{"formula": "HfTiSnSe2S4", "sg": "#8", "xc": "rev-vdW-DF2", "energy relative to the composition-weighted average of HfTiSnS6 and HfTiSnSe6 in their Cm forms [meV per atom]": -19.11}